Computed values

Within r2SCAN with HSE06 band edges, Cr on the Zr site in ordered PbZr₀.₅Ti₀.₅O₃ (space group R3m) (remark: a further charge may be stable; this method missed its lab check) is found to have a q_max (stable charge states) of 2 e and a lowest value of q among the stable charge states of -1 e.

Within PBEsol ΔSCF on r2SCAN+rVV10 geometries, a surface O atom (bonded to Si, and to Si of the adsorbate; 0.1 Å above the adsorbate-free surface's top heavy atom) beside the adsorbed product of the step O-SiH(NMe2)2* + H → O-Si(NMe2)2* + H2 (earlier: SiH(NMe2)3 binds at O-H and loses NMe2 as HNMe2) on SiO₂(101) (α-cristobalite, single SiOH: 4.9 nm⁻²) (coverage 0.61 per nm²) (remark: its lab check passed, but had no case like this; the product may have lower forms) is found to have a binding energy E_b of the oxygen 1s level with respect to the vacuum level of the surface without adsorbates (calibrated to one measured line) of 537.65 eV and an E_B(O 1s) − E_B(substrate O 1s) of -0.29 eV.